Calculated properties

Formula, Space group, Case, Theory, Remark, Result
Pt5Pd3, P4/mmm, "(110) surface, 9.8 Å film", DFT-PBEsol, -, DOS near E_F (about ±0.2 eV) 1.828 states/eV per atom
Cu₂Si₂Y, -, "(100) slab, ca. 8 Å thick, outermost copper exchanged for nickel", HISS, -, DOS near E_F (about ±0.2 eV) 0.516 states/eV per atom
C₅Zr₆, "C2/m, no. 12", "(110) facet, film thickness 9.5 Å", hybrid DFT (HSE06), -, DOS near E_F (about ±0.2 eV) 0.355 states/eV per atom
FeGaMnNi, "F4̄3m, no. 216", "(110) facet, film thickness 6.0 Å", DFT (r2SCAN), -, DOS near E_F (about ±0.2 eV) 0.706 states/eV per atom; spin polarization near the Fermi level -38.06 %; maximum local spin moment 3.706 μ_B
CaGa₂Pt, "Cmcm, no. 63", "(010) facet, film thickness 5.0 Å", WC, doubtful, DOS near E_F (about ±0.2 eV) 0.769 states/eV per atom
Al₄CuNbRu₄, "Amm2, no. 38", -, DFT (r2SCAN), -, DOS near E_F (about ±0.2 eV) 0.316 states/eV per atom
Heusler ScPd2Al, Fm-3m, "(110) surface, 4.5 Å film", r²SCAN+SOC, -, DOS near E_F (about ±0.2 eV) 0.565 states/eV per atom
CuSiY, "P6₃/mmc, no. 194", "(112̄0) facet, film thickness 10.2 Å", r²SCAN+D3(BJ)-ATM, -, DOS near E_F (about ±0.2 eV) 0.357 states/eV per atom
LaMgSn, "P4/nmm, no. 129", "(100) facet, film thickness 18.4 Å", hybrid DFT (HSE06), -, DOS near E_F (about ±0.2 eV) 0.615 states/eV per atom
AlAuTa₂, "P4mm, no. 99", "(110) facet, film thickness 10.1 Å", DFT (r2SCAN), -, DOS near E_F (about ±0.2 eV) 0.575 states/eV per atom
NbPt, -, "(100) slab, ca. 9 Å thick, outermost niobium exchanged for titanium", DFT-PBEsol, -, DOS near E_F (about ±0.2 eV) 1.344 states/eV per atom
Fe5Pt4Ni, Pmmm, "(110) surface, 8.6 Å film", DFT (r2SCAN), -, DOS near E_F (about ±0.2 eV) 0.664 states/eV per atom; spin polarization near the Fermi level -53.73 %; maximum local spin moment 3.320 μ_B
Ca₃Ga₃Ge₂Rh, "P6̄2m, no. 189", -, DFT-PBEsol, -, DOS near E_F (about ±0.2 eV) 0.580 states/eV per atom
SrCuMnSe3, P21/m, "(010) surface, 7.8 Å film", hybrid DFT (HSE06), -, DOS near E_F (about ±0.2 eV) 0.159 states/eV per atom; spin polarization near the Fermi level 100 %; maximum local spin moment 4.075 μ_B
Pd₄Pt₅, "Immm, no. 71", "(001) facet, film thickness 17.5 Å", DFT-PBEsol, -, DOS near E_F (about ±0.2 eV) 1.927 states/eV per atom
SrMg2Cu2Sn2, R-3m, -, DFT (r2SCAN), -, DOS near E_F (about ±0.2 eV) 0.218 states/eV per atom
Ag₂Cu₇, "Immm, no. 71", -, DFT (r2SCAN), -, DOS near E_F (about ±0.2 eV) 0.266 states/eV per atom
NiAsS, Pca21, "(010) surface, 5.6 Å film", DFT (r2SCAN), -, DOS near E_F (about ±0.2 eV) 0.855 states/eV per atom
Al₂Ga₃Y, "P3̄m1, no. 164", -, WC, -, DOS near E_F (about ±0.2 eV) 0.213 states/eV per atom
CaPRh, "P2₁3, no. 198", "(001) facet, film thickness 9.2 Å", DFT-PBEsol, -, DOS near E_F (about ±0.2 eV) 0.593 states/eV per atom
TaTi₂, "P6/mmm, no. 191", "(101̄1) facet, film thickness 11.3 Å", DFT (r2SCAN), "doubtful: the cells may differ in a second way, such as a distortion that only some of them made, so their differences needn't come from the stated change", DOS near E_F (about ±0.2 eV) 1.777 states/eV per atom
CoPtZn₂, "Fm3̄m, no. 225", "(110) facet, film thickness 10.4 Å", DFT-PBEsol, doubtful, DOS near E_F (about ±0.2 eV) 0.909 states/eV per atom; spin polarization near the Fermi level -54.86 %; maximum local spin moment 1.185 μ_B
AuCa₃Pt₂, "Cmmm, no. 65", -, v2-sregTM, -, DOS near E_F (about ±0.2 eV) 0.295 states/eV per atom
BaMnP₂Rh, "I4̄m2, no. 119", "(100) facet, film thickness 3.9 Å", DFT-PBEsol, -, DOS near E_F (about ±0.2 eV) 0.710 states/eV per atom; spin polarization near the Fermi level -24.44 %; maximum local spin moment 3.082 μ_B